## NaAg4Cl5 (I4/mmm)
r2SCAN+D4 results
mean electron mass: 0.31 m_e